Within PBEsol, Ir4HgIn3 (P4/mmm) is found to have a D(E) averaged from about 0.2 eV below to about 0.2 eV above EF of 0.275 states/eV per atom.
Within PBEsol, CoB (Pnma) is found to have a K0 of 330 GPa.
Within PBEsol+DMFT, monoclinic ordered Ba0.5Ca0.5RhO4 (No. 5) is found to have a largest long-lived d-shell local moment in the paramagnetic state of 0.688 Bohr magnetons and a largest instantaneous d-shell moment m_inst of 1.567 Bohr magnetons.
Within MS0, cubic LiTmNiSn (No. 216) is found to have a cell volume per atom of 16.7 Å^3/atom.